Simulation summary

MgZnO2 (R3m) (+1.6% biaxial strain in the (0001) plane) was studied in PBEsol, where its lowest optical phonon at the zone centre (negative if imaginary) equals 77.03 cm⁻¹, its mean electronic relative permittivity equals 3.963 and its long-wavelength refractive index (mean over directions) equals 1.991.
Within MACE-MPA-0 (machine-learned potential), Si11Sn (No. 8) is found to have a lowest optical phonon at the zone centre (negative if imaginary) of 47.84 cm⁻¹.
Within PBE, AgCu2Ni (No. 216) is found to have a lowest optical phonon at the zone centre (negative if imaginary) of 149.9 cm⁻¹.
Sc2GaAlN4 (R3m) (at 9 GPa) was studied in PBE, where its lowest optical phonon at the zone centre (negative if imaginary) equals 123.0 cm⁻¹, its mean electronic relative permittivity equals 9.003 and its long-wavelength refractive index (mean over directions) equals 3.000.
Within PBEsol, InN2Sc (No. 166) (-2.25% axial strain in the [0001] direction) is found to have a lowest optical phonon at the zone centre (negative if imaginary) of 143.3 cm⁻¹ and a mean electronic relative permittivity of 9.069.
Within PBEsol, fluorite-type CoSi2 (No. 225) (at a pressure of 3 GPa) is found to have a lowest optical phonon at the zone centre (negative if imaginary) of 350.8 cm⁻¹.
Within r2SCAN, Al2Ga2PSb3 (No. 6) is found to have a lowest optical phonon at the zone centre (negative if imaginary) of 47.45 cm⁻¹.
Within PBE+D3(BJ), BrClN2Zr2 (No. 25) (+1.6% (001) biaxial strain, out-of-plane dimension fixed) is found to have a lowest optical phonon at the zone centre (negative if imaginary) of 56.44 cm⁻¹ and a mean electronic relative permittivity of 5.616.
GeSn2Ta3 (No. 156) was studied in PET-OMat-S (machine-learned potential), where its lowest optical phonon at the zone centre (negative if imaginary) equals 26.99 cm⁻¹.
GeO6SiZr (No. 3) was studied in MACE-MPA-0 (machine-learned potential), where its lowest optical phonon at the zone centre (negative if imaginary) equals -85.34 cm⁻¹.
hexagonal close-packed Al was studied in PBEsol, where its lowest optical phonon at the zone centre (negative if imaginary) equals 146.3 cm⁻¹.
Within PET-OMat-S (machine-learned potential), HfO5W (No. 6) is found to have a lowest optical phonon at the zone centre (negative if imaginary) of 16.26 cm⁻¹.